Simulation summary

1. ZnCaBaP2 in Cmc21, T = 300 K: r²SCAN+rVV10 phonon frequency below which 50% of the heat is carried 42 cm⁻¹, phonon frequency below which 90% of the heat is carried 120 cm⁻¹
2. Ba4NiSbO8 in Cmmm: r²SCAN+U √⟨u²⟩ per Cartesian component for Ba at 0 K 0.035 Å, √⟨u²⟩ per Cartesian component for Ni at 0 K 0.038 Å, √⟨u²⟩ per Cartesian component for Sb at 0 K 0.029 Å, √⟨u²⟩ per Cartesian component for O at 0 K 0.060 Å